Task: estimate the PET-OMAD, Reuss's bound at 300 K, on a structure that the potential relaxed and DFT didn't result for grossular garnet Ca3Al2Si3O12.
Answer: bulk elastic modulus 151 GPa
When it is measured, the bulk modulus is 167.8 GPa (grossular garnet, 298 K, adiabatic, near end-member composition, resonance).